Q: What does PET-OMat-S (machine-learned potential) give for Ti5WRu4 [#123]?
A: The elastic stiffness coefficient c44 is 82.45 GPa, the isotropic Poisson ratio (VRH) is 0.300, the v_L (polycrystal) is 5.975 km s⁻¹, the transverse wave speed c_T in a polycrystalline solid is 3.194 km s⁻¹ and the Θ_D (elastic) is 431.6 K.

Task: estimate the PET-MAD-S 1.6 (machine-learned potential) result for PbSi7C3Ge5 [#160].
Answer: elastic stiffness coefficient c44 44.75 GPa, isotropic Poisson ratio (VRH) 0.267, v_L (polycrystal) 5.921 km s⁻¹, transverse wave speed c_T in a polycrystalline solid 3.337 km s⁻¹ and Θ_D (elastic) 421.2 K

Q: What does LDA give for Mg2ScN [R-3m] (on the lattice of Mg2InN)?
A: The elastic stiffness coefficient c44 is 22.78 GPa, the isotropic Poisson ratio (VRH) is 0.318, the v_L (polycrystal) is 6.575 km s⁻¹, the transverse wave speed c_T in a polycrystalline solid is 3.400 km s⁻¹ and the Θ_D (elastic) is 445.8 K.

When HgS (cinnabar, P3121) is measured, the longitudinal speed of sound is 2.4 km/s and the transverse speed of sound is 1.27 km/s. When HgS (phase not stated) is measured, the Debye temperature is 152 K (calorimetric, extrapolated to 0 K).
Q: What does r2SCAN give for wurtzite HgS [#186]?
A: The elastic stiffness coefficient c44 is 12.35 GPa, the isotropic Poisson ratio (VRH) is 0.382, the v_L (polycrystal) is 3.238 km s⁻¹, the transverse wave speed c_T in a polycrystalline solid is 1.413 km s⁻¹ and the Θ_D (elastic) is 159.9 K.